r2SCAN run on a-In–Ga–Zn–O with cation ratio In:Ga:Zn = 1:3:2, O atom (bonded to 2 Ga and 1 Zn; 2.69 Å from the defect) at an O vacancy holding one H (charge +1; as H on metal; the missing O was bonded to 2 Ga and 2 Zn; nearest metals Zn at 1.7 Å, Ga at 1.9 Å, Ga at 2.3 Å, Zn at 2.4 Å and Ga at 3.4 Å) (remark: such values missed their lab check; a learned potential made the glass) finished: C_Q (e²qQ/h) of ¹⁷O = 4.32 MHz, EFG asymmetry parameter η = 0.84